{"formula": "clean Cu(111)", "case": "I atom (bonded to 3 Cu of the surface) of reacted HI (split into I (on Cu) and H (on Cu)), coverage 1.14 per nm²", "xc": "r2SCAN+rVV10", "remark": "other products may be lower", "distance from adsorbate I to the bonded surface Cu atom [Å]": 2.65, "height z (z = 0 at the top heavy atom of the adsorbate-free surface) [Å]": 2.2}